Simulation summary

Pt3Cu4 in R3 by GGA-PBEsol -> incompressibility 214 GPa
rhombohedral InZnAsTe in R3m, (11-20)-oriented surface, film thickness 10.7 Å by MS0 (remark: doubtful: it includes the strain energy of another functional's geometry) -> E_surf 0.43 J/m2
orthorhombic Cu3SbS4 in Pmn21, point defect Te_S (site 3 of 3), site fraction 1/16 by r²SCAN -> a 7.628 Å, lattice parameter b 6.589 Å, cell length c 6.311 Å, mean dopant-site bond length (CN = 4) 2.591 Å, relative change in mean atomic volume 2.454 %
monoclinic Mg6S5Se in C2/m by SevenNet-0+D3(BJ) (machine-learned potential) -> ΔEf -1.53 eV/atom
hexagonal GaFeMo in P-62m by GGA-PBEsol (remark: doubtful: the average over energy may be far from the value at the Fermi level itself, and can even change the other way) -> electronic density of states near the Fermi level (within about 0.4 eV) 0.566 states/eV per atom
monoclinic AgSr2 in C2/m, (001)-oriented surface, film thickness 7.5 Å by GGA-PBEsol -> electronic density of states near the Fermi level (within about 0.2 eV) 0.960 states/eV per atom
monoclinic SnGeSe2 in P21/m, 2D slab, number of layers: 2 by r2SCAN+rVV10 -> electron affinity 3.55 eV
tetragonal WVGeSi3 in P4mm by GGA-PBEsol -> incompressibility 197 GPa
MgTiCuIn in P4mm, (110) surface, 4.3 Å film by HSE -> electronic density of states near the Fermi level (within about 0.2 eV) 0.613 states/eV per atom
tetragonal SnCd2SiAs4 in I-42m, point defect Ag_Cd, site fraction 1/8 by optB88-vdW -> electronic density of states near the Fermi level (within about 0.4 eV) 0.219 states/eV per atom
hexagonal MnSc6As2 in P-62m, neutral point defect O_i, 27-atom cell, chemical potentials of the pure elements by MS1 (remark: doubtful: it includes the strain energy of another functional's geometry) -> formation enthalpy -5.15 eV
triclinic HgZnGe2P3As in P1 by SevenNet-l3i5+D3(BJ) (machine-learned potential) -> polycrystalline transverse sound velocity 2.098 km s⁻¹, θD^el 251.4 K